First-principles data

CCSD(T)//PBE0-D3(BJ) run on gas-phase reaction NiCp2 + H2O → NiCp(OH) + CpH (remark: not checked against measurements; the program warned about an electronic state; the barrier from the reactants' complex may be much higher) finished: ΔH‡ (298 K), one step, relative to separated reactants = 141.7 kJ mol⁻¹
PW6B95-D3(BJ)//ωB97X-D3(BJ) run on gas-phase ligand-exchange reaction InCl₃ + Si₂H₆ → InHCl₂ + SiH₃SiH₂Cl (remark: not checked against measurements) finished: 298 K activation enthalpy for the singlet channel measured from the separated-reactant asymptote = 61.3 kJ mol⁻¹
r2SCAN-D4//PBE0-D3(BJ) run on gas-phase reaction AlMe2(OMe) → AlHMe2 + HCHO (remark: not checked against measurements; the saddle lies below the separated products) finished: enthalpy of activation at 298 K (one step) = 183.3 kJ mol⁻¹
CCSD(T)//PBE0-D3(BJ) run on gas-phase reaction BH2F → BH + HF (remark: not checked against measurements) finished: enthalpy of activation at 298 K (one step) = 470.8 kJ mol⁻¹